Simulation summary

At the rev-vdW-DF2 level, an indium-for-molybdenum substitution (site 1 of 4) in ordered MoS0.25SeTe0.75 (P3m1, No. 156) (1 out of 12) shows a calculated HOMO-LUMO energy gap ΔEHL of 0.000 eV.

At the PBE+D3(BJ) level, ordered PtS0.4Se1.6 (C2/m, No. 12) shows an average layer-to-layer distance of 4.824 Å.

According to PET-OMAD-S (machine-learned potential), the (100) surface of TiAsTe (Immm) (3.5 Å film) has an E_surf of 0.9 J/m2.

According to PET-MAD-S 1.6 (machine-learned potential), AuAg9InBi (Amm2, No. 38) has a Voigt–Reuss–Hill shear modulus of 20.08 GPa, a Hill-averaged Young's modulus of 55.63 GPa, a maximum zone-centre vibrational frequency of the computational cell of 141.7 cm^-1, a Poisson's ratio (Hill) of 0.385, a polycrystalline longitudinal sound velocity of 3.131 km/s and a vt (polycrystal) of 1.352 km/s.

According to GGA-PBEsol, a neutral lithium interstitial in ReO3-type WO3 (32-atom supercell, W-rich conditions) (remark: doubtful) has an energy of formation of -3.1 eV.

According to GGA-PBE, rutile VO2 (001) (5.7 Å thick layer) has an E_surf of 1.0 J/m2.

According to r²SCAN, HfNbAl6 (C2/m, No. 12) (remark: doubtful: it includes the strain energy of another functional's geometry) has an E_f of -0.4 eV/atom.

At the GGA-PBEsol level, Sn2GeSeTe2 (11-20) (P3m1, No. 156) (8.7 Å thick layer) shows an E_vac − E_CBM of 4.1 eV.

According to PET-OMat-S (machine-learned potential), VWCo2Si2 (Pmc2_1, No. 26) has a lowest optical-branch frequency at the BZ center (negative for an imaginary mode) of 122.7 cm^-1.

At the GGA-PBEsol level, a neutral missing titanium atom (next to 2 Ir, 4 Ni and 5 Si) in Ti4IrNi3Si4 (Pm, No. 6) (24-atom supercell, referenced to the pure elements) shows an energy of formation of 3.9 eV.

According to GGA-PBE, ordered Al0.8In0.2P0.6Sb0.4 (Cm, No. 8) has a volume of 26 Å3/atom.

According to GGA-PBEsol, a (10-10)-oriented film of TaN (thickness ≈ 8 Å) has a DOS within ~0.2 eV of EF of 0.386 states/eV per atom.